We ran r2SCAN+rVV10//rev-vdW-DF2 on O atom adsorbed on Mo(110) at an O precoverage of 11.4 nm⁻² (A = 1.75 nm²) (remark: the same calculation in rev-vdW-DF2 missed its lab check on clean surfaces; the layer rearranges into a lower form than its reference) and found that its formation energy (reference species: H2O(g), H2(g)) is -1.12 eV. When a C atom (in C10H24N3W; bonded to N and 3 C; one of 2 alike) of the adsorbed product of the step O-H* + W(NtBu)2(NMe2)2 → O-W(NtBu)2(NMe2)* + HNMe2 on SiO2(101) (α-cristobalite, single SiOH: 4.9 nm⁻²) (coverage 0.61 × 10¹⁴ cm⁻²) is calculated with PBEsol ΔSCF on r2SCAN+rVV10 geometries (remark: not checked against measurements; the product may have lower forms), the core-level C 1s binding-energy shift (relative to C bonded to N and 3 C in gaseous W(NtBu)2(NMe2)2) is 0.13 eV.